{"compound": "an N vacancy near the interface of SiO2 on GaN(1-100)", "system": "0.6 Å into the GaN from interface 2, at a site bonded to 3 Ga + 1 Si", "method": "HSE", "remark": "one site in one model; shallow levels aren't counted; the defect moves or rebonds away from this site; includes a wider rearrangement of the stack", "stable charge state q at EF = EV (GaN) [e]": 3, "q (EF at GaN CBM) [e]": -1}
{"compound": "Ga vacancy near the interface of Al2O3 on GaN(0001)", "system": "d = 1.6 Å from interface 2 into GaN, (000-1) N-face of GaN abutting Al2O3, NN: 4 N", "method": "TASK", "remark": "one site in one model; shallow levels aren't counted; the defect moves or rebonds away from this site", "stable charge state q at EF = EV (GaN) [e]": 3, "q (EF at GaN CBM) [e]": -3}
{"compound": "interface-adjacent H interstitial at the coherent Al0.25Ga0.75N/GaN(0001) heterointerface", "system": "5.0 Å into the Al0.25Ga0.75N from interface 1, the Ga face, (0001), of GaN against Al0.25Ga0.75N, bonded to 1 N at charge +1, bonded to 1 Al + 2 Ga at charge -1", "method": "HSE", "remark": "one site in one model; shallow levels aren't counted", "stable charge state q at EF = EV (GaN) [e]": 1, "q (EF at GaN CBM) [e]": -1}